DFT results

Ca2YGa6, (10-10)-oriented slab, t_film ≈ 13 Å, surface ∥ parent {11-20}_hex, Sc replacing the outermost Ca by hybrid DFT (HSE06) => electron work function 4.57 eV
La5CoAu2(010) surface (Pbam), 12.4 Å thick by HSEsol => electron work function 2.64 eV
In2Sn7 (P-31m), (10-11) surface, 8.5 Å film by hybrid DFT (HSE06) => electron work function 3.95 eV
Nb2CSi(11-20) surface (P63/mmc), 4.8 Å thick by r²SCAN+D3(BJ)+SOC => electron work function 4.05 eV
MoInO4 (Cmmm), (010) surface, 13.6 Å film by rVV10 => electron work function 4.78 eV
MoCo2, (001)-oriented slab, approximately 8 Å in thickness, {0001}-oriented in the parent hexagonal frame, ruthenium in place of the outermost cobalt by hybrid DFT (HSE06) => electron work function 5.16 eV
Ti2Pt2GaSb (I-42d), (110) surface, 6.4 Å film by WC => electron work function 3.93 eV
VCr2Mn (F-43m), (110) surface, 6.0 Å film by r²SCAN+rVV10 (remark: doubtful: the run may have ended in a false, metastable or unconverged electronic or spin state) => electron work function 4.77 eV
B19 TiPd(100) surface (Pmma), 11.3 Å thick by DFT (r2SCAN) => electron work function 4.15 eV
Al, (0001) film, about 14 Å thick, with In for the outermost Al by DFT-PBEsol => electron work function 3.88 eV
BaPtGa3, (100)-oriented slab, thickness ~11 Å, Al replacing the outermost Ga atoms by DFT-PBEsol => electron work function 3.64 eV
PtSnNb2S8 (Pm), isolated sheet, 2 monolayers by rVV10 => electron work function 5.94 eV
BaZnAl3 (I-4m2), (100) surface, 13.4 Å film by MS0 => electron work function 3.42 eV
LaTiGe(100) surface (P4/nmm), 8.2 Å thick by hybrid DFT (HSE06) (remark: doubtful) => electron work function 2.89 eV
MoSi2, (101)-oriented slab, thickness ~12 Å, As replacing the outermost Si atoms by PBEsol+SOC => electron work function 4.74 eV
TaW3Mo8(001) surface (Immm), 9.4 Å thick by DFT-PBEsol => electron work function 4.05 eV